r2SCAN on r2SCAN+rVV10 geometries predicts that Al in place of Hf at the 180° domain wall on (010) in polar orthorhombic (Pca21) HfO2 (with the tetragonal pattern kept and the polar layers in register, at -1% biaxial strain across the polar axis, charge -1, defect at (0, 0, 0) of the non-polar parent's cell, one defect per 53 Å² of wall, wall moving with oxygen staying in its cation tetrahedron) (remark: not checked against measurements; the wall slides freely from some places; uncorrected for its images' field, which can attract the wall) has an overall DW propagation barrier across the defect site (easier direction) of 0.472 eV and a highest overall energy barrier for domain-wall motion past the defect in the harder direction of 0.472 eV.
r2SCAN+rVV10 gives Si-for-Hf substitution at the (010)-plane 180° ferroelectric domain wall in o-phase (Pca2_1) Hf0.5Zr0.5O2 (tetragonal pattern preserved, polar layers aligned, layered cation order alternating along c, ε = -1% biaxial ⊥ polar axis, q = 0, site (0, 0, 0) in the non-polar parent cell, 53 Å² of wall per defect, O kept within its cation tetrahedron during wall motion) (remark: not checked against measurements; the wall slides freely from some places; an upper bound) an overall DW propagation barrier across the defect site (easier direction) of 1.028 eV and a highest overall energy barrier for domain-wall motion past the defect in the harder direction of 1.029 eV.